anatase HfO2
functional: MACE-MPA-0 (machine-learned potential)
formation energy: -3.7 eV per atom
lab value: HfO2 (monoclinic, P21/c): formation enthalpy -1144.7 kJ/mol (298 K)

hafnium carbide HfC (P63/mmc, no. 194), started as NiAs type
functional: PET-MAD-S 1.6 (machine-learned potential)
bulk modulus: 197 GPa
lab value: HfC (Fm-3m): bulk modulus 241 GPa (298 K)

RbCaBr3 (Pm-3m)
functional: DFT (r2SCAN)
formation energy: -2.3 eV per atom

wurtzite SnC
functional: HSE06@PBE
theoretical band gap: 1.5 eV